{"formula": "CaMoO3", "sg": "I4/mcm", "xc": "GGA-PBEsol", "density of states within about 0.4 eV of the Fermi energy [states/eV per atom]": 0.462}